First-principles data

At the r2SCAN+rVV10 level, a Hf atom (in C4H12HfN2; bonded to 2 N, and to 3 O of the surface) of the adsorbed product of the step O-H* + O-Hf(NMe2)3* → (O)2Hf(NMe2)2* + HNMe2 (earlier: Hf(NMe2)4 binds at O-H and loses NMe2 as HNMe2) on am-InGaZnO4 with a surface OH concentration of 6.9 per nm² (at a coverage of 0.86/nm²) (remark: one small patch, and a learned potential made the glass; the surface is metastable, as it has a lower form; the product may have lower forms) shows a minimum Hf–N bond length of 2.02 angstrom, a maximum bond distance r_max(Hf–N) of 2.75 angstrom, a distance from Hf to the nearest surface O atom of 1.95 angstrom, a longest Hf–O(surf) bond length of 2.03 angstrom and a height z (z = 0 at the top heavy atom of the adsorbate-free surface) of -0.6 angstrom.